DFT results

| Compound | Symmetry | System | Theory | Remark | Arrhenius activation energy at 300 °C of the net-transport (not tracer) diffusivity of Hf (along a) [eV] | Log10 of the net-transport (not tracer) diffusivity of Hf in cm²/s at 100 °C (along a) | Log10 of the net-transport (not tracer) diffusivity of Hf in cm²/s at 300 °C (along a) | Log10 of the net-transport (not tracer) diffusivity of Hf in cm²/s at 400 °C (along a) |
|---|---|---|---|---|---|---|---|---|
| HfAl | Cmcm, No. 63 | stoichiometric composition | PBEsol + transition-state theory with r²SCAN vibrations | the same calculation in r2SCAN missed its lab check on diffusion in compounds; a lower path may exist | 4.42 | -59.7 | -38.8 | -33.0 |